| Compound | Symmetry | Case | Theory | Remark | Result |
|---|---|---|---|---|---|
| Ca2Rh4Sn3Sb | P-4m2 | neutral Rh vacancy (site 3 of 3), 30-atom cell, from the pure elements | AM05 | doubtful: it includes the strain energy of another functional's geometry | formation energy E_f 1.03 eV |
| Mg4YPt2 | P42/mnm | - | r2SCAN+D3(BJ)-ATM | doubtful: it includes the strain energy of another functional's geometry | E_f -0.73 eV/atom |
| Zn5TeS2Se2 | P1 | - | Stillinger-Weber (force field) | - | transverse sound velocity vt of the polycrystalline aggregate 2.633 km s⁻¹; ΘD (elastic) 309.1 K |
| (1 1 0) IrLaCa2 surface | Pnma | film 8.9 angstroms in thickness | DFT (PBEsol) | - | surface energy γ 0.69 J/m^2 |
| V2MoMn | Pmma | - | DFT-LDA | - | electronic DOS in a window of about ±0.4 eV centered on the Fermi energy 0.649 states/eV per atom |
| (1 0 1) Mn4Cr3 surface | I4/mmm | film 8.2 angstroms in thickness | r2SCAN meta-GGA | - | mean NN distance 2.269 Å; extent of the slab's atomic coordinates along the surface normal 7.284 Å; minimum nearest-neighbour distance 2.182 Å |
| (1 0 0) MoTa5 surface | C2/m | film 14.7 angstroms in thickness | r2SCAN+SOC | - | electronic DOS in a window of about ±0.2 eV centered on the Fermi energy 0.862 states/eV per atom |
| Ti5ZrC6 | P4/mmm | B-on-C substitution (site 3 of 4), 1 of 24 replaced | MGGAC | - | electronic DOS in a window of about ±0.4 eV centered on the Fermi energy 0.143 states/eV per atom |